Compound; Symmetry; Method; Remark; Onset of direct absorption at 1 per μm [eV]; Calculated onset above band gap [eV]; Onset of direct absorption at 10 per μm [eV]; Direct absorption at 589 nm [per μm]; Efficiency of an ideal solar cell 0.5 μm thick by direct absorption [%]
Br5CaCsK2; #71; r²SCAN+rVV10 shifted to the HSE06 gap; -; 5.46; 0.24; 6.35; 0.00; 0.0
Li2Mo4O13; P-1; r²SCAN shifted to the HSE06 gap; -; 4.12; 0.55; 4.60; 0.00; 0.1
AtCl5Rb6; #12; r²SCAN+rVV10 shifted to the HSE06 gap; -; 5.06; 0.08; 6.21; 0.00; 0.0
C16H16N2S2; #2; r²SCAN+rVV10 shifted to the HSE06 gap; -; 3.72; 0.04; 4.00; 0.00; 0.5
C6H8MnN10O2; #41; r²SCAN+rVV10 shifted to the HSE06 gap; -; 4.80; 0.50; 5.89; 0.00; 0.0
F5KNaY; #15; r²SCAN shifted to the HSE06 gap; -; 8.60; 0.15; 9.40; 0.00; 0.0
CaMn3(CO3)4; R32; r²SCAN+U shifted to the HSE06 gap; -; 5.25; 0.10; 5.73; 0.00; 0.0
As2CoO6; #162; r²SCAN+U shifted to the HSE06 gap; -; 4.68; 0.61; 5.18; 0.00; 0.0
AgBa2F6; #64; r²SCAN shifted to the HSE06 gap; -; 2.88; 0.15; 2.88; 0.00; 5.5
F7O5V4; #1; r²SCAN+U shifted to the HSE06 gap; -; 2.91; 0.06; 3.05; 0.00; 5.7
KNaO; #129; r²SCAN shifted to the HSE06 gap; -; 3.95; 0.12; 4.59; 0.00; 0.0
Cs3F6KRb2; #12; r²SCAN shifted to the HSE06 gap; -; 7.74; 0.23; 8.49; 0.00; 0.0
RbBeSnCl5; C2/c; r²SCAN+rVV10 shifted to the HSE06 gap; -; 3.83; 0.27; 4.43; 0.00; 0.2
CaCoF5; #8; r²SCAN+U shifted to the HSE06 gap; -; 4.38; 0.05; 4.47; 0.00; 0.0
C20H26CdN4O12S2; P-1; r²SCAN+rVV10 shifted to the HSE06 gap; -; 3.80; 0.07; 4.95; 0.00; 0.3
Na6O6U; #148; r²SCAN shifted to the HSE06 gap with spin–orbit coupling; -; 3.96; 0.05; 5.42; 0.00; 0.0
GaNaSSe; #9; r²SCAN+rVV10 shifted to the HSE06 gap; -; 3.40; 0.12; 4.29; 0.00; 1.7
BiFS; #62; r²SCAN+rVV10 shifted to the HSE06 gap; -; 2.87; 0.19; 3.35; 0.00; 5.7
KO6TaU; #74; r²SCAN shifted to the HSE06 gap; -; 4.18; 0.58; 4.38; 0.00; 0.0
xenotime thulium phosphate; -; r²SCAN shifted to the HSE06 gap; 4f levels left out; 8.45; 0.32; 8.59; 0.00; 0.0
C12H16F4O4; #2; r²SCAN+rVV10 shifted to the HSE06 gap; -; 6.86; 0.07; 7.66; 0.00; 0.0
C24H24CuN6O14S2; #2; r²SCAN+rVV10 shifted to the HSE06 gap; -; 3.58; 0.16; 5.22; 0.00; 0.4
bismuth chromite; #14; r²SCAN+U shifted to the HSE06 gap; -; 3.02; 0.16; 3.56; 0.00; 4.2
C12H16CdN2O8; #12; r²SCAN+rVV10 shifted to the HSE06 gap; -; 5.06; 0.18; 5.32; 0.00; 0.0
C13H18N2OS; #9; r²SCAN+rVV10 shifted to the HSE06 gap; -; 4.22; 0.05; 4.30; 0.00; 0.0
Cl6CuInNa; #5; r²SCAN+rVV10 shifted to the HSE06 gap; -; 2.97; 0.06; 4.26; 0.00; 2.9
In2O49P12Si2Ti6; #148; r²SCAN shifted to the HSE06 gap; -; 4.50; 0.01; 4.89; 0.00; 0.0
I5RbTl4; #71; r²SCAN+rVV10 shifted to the HSE06 gap; -; 3.07; 0.06; 3.68; 0.00; 3.7
F6H3OP; #2; r²SCAN+rVV10 shifted to the HSE06 gap; -; 10.55; 0.74; 11.07; 0.00; 0.0
9R-cesium nickel fluoride; -; r²SCAN+U shifted to the HSE06 gap; -; 6.29; 0.19; 6.58; 0.00; 0.0
Lu15ScO24; C2; r²SCAN shifted to the HSE06 gap; -; 5.47; 0.05; 6.53; 0.00; 0.0
Li2RbSe4Ta; #40; r²SCAN+rVV10 shifted to the HSE06 gap; -; 3.21; 0.25; 3.46; 0.00; 2.6